First-principles data

(001)-oriented LaRhSi2 surface (Cmcm), 4.2 Å thick film / r2SCAN / average DOS within approximately ±0.2 eV of the Fermi level: 0.785 states/eV per atom
Sc2In2S (R-3m), (11-20) surface, 7.0 Å film / LDA (remark: doubtful) / average DOS within approximately ±0.2 eV of the Fermi level: 0.706 states/eV per atom